Calculated properties

compound & symmetry & method & remark & result \\
\hline
Gd$_{2}$CoIrB$_{4}$ & Pmn2$_{1}$, #31 & r2SCAN+rVV10 & - & density 10.38 g/cm³; energy above competing phases 47 meV/atom; cohesive energy 6.40 eV/atom \\
BaMnAsF & P4/nmm, #129 & DFT-r2SCAN & without scattering by spins & lattice thermal conductivity along a at 300 K by the Boltzmann equation in r2SCAN 6.94 W/(m K); lattice thermal conductivity along b at 300 K by the Boltzmann equation in r2SCAN 6.94 W/(m K); lattice thermal conductivity along c at 300 K by the Boltzmann equation in r2SCAN 4.15 W/(m K); mean lattice thermal conductivity with one isotope of each element at 300 K by the Boltzmann equation in r2SCAN 6.02 W/(m K); lattice thermal conductivity in its best direction at 300 K by the Boltzmann equation in r2SCAN 6.94 W/(m K) \\